{"compound": "bare W(110) slab", "system": "reaction HfCl4 → HfCl3* + Cl* at a full inhibitor layer of HCOOH (bound by HCOOH → CHO2* + ½ H2; 7.4 per nm²), in-plane cell area 1.48 nm²", "method": "r2SCAN+rVV10", "remark": "not checked against measurements; the inhibitors move aside, over an unknown barrier", "apparent activation energy relative to the separated reactants [eV]": -0.46, "energy barrier with respect to the adsorbed state [eV]": 1.18, "transition-state energy difference between the inhibited and uninhibited surfaces (inhibited − uninhibited, each at its best site) [eV]": 2.56, "final-state energy with products adsorbed, relative to reactants at infinite separation [eV]": -1.10}
{"compound": "a-InGaZnO4 (cooling rate 3 K/ps)", "system": "O atom (bonded to 2 In and 1 Ga; 3.77 Å from the defect) at interstitial H (charge -1; as H on metal; nearest metals Zn at 1.8 Å, In at 2.0 Å, Zn at 2.1 Å, Ga at 3.1 Å and Ga at 3.4 Å)", "method": "r²SCAN", "remark": "such values missed their lab check; a learned potential made the glass; usually not the lowest form at this charge; includes a lasting rearrangement of the glass", "¹⁷O C_Q [MHz]": 5.36, "electric-field-gradient (EFG) asymmetry η": 0.15}